We ran r2SCAN on interstitial H near the interface of monoclinic ZrO2(001) on amorphous SiO2 (0.1 Å into the amorphous SiO2 from interface 1, bonded to 1 O at charge +1, bonded to 1 Si + 1 Zr at charge -1) (remark: one site in one model; a metastable level in HSE06; the H stays a proton, with its electrons on the stack's own atoms; a charge may be bound only by the small cell; the same calculation in HSE06 missed its lab check) and found that its CTL (0/-1) relative to the m-ZrO₂ VBM is 2.90 eV.